| Compound | Case | Functional | ¹¹B Fermi contact term A_iso [MHz] | Dipolar hyperfine coupling T of ¹¹B (A∥ = a_iso + 2T) [MHz] | e²qQ/h for ¹¹B [MHz] | N↑ − N↓ in the atom's Voronoi cell [electrons] |
|---|---|---|---|---|---|---|
| h-BN | magnesium replacing boron paired with oxygen replacing nitrogen, at the measured lattice, charge -1, spin 1/2, about Cs symmetry, nucleus: B with 3 N at 1.48 to 1.51 Å, with the most spin | DD-PBE0 on HSE06 geometries | 79.8 | 26.1 | 0.97 | 0.411 |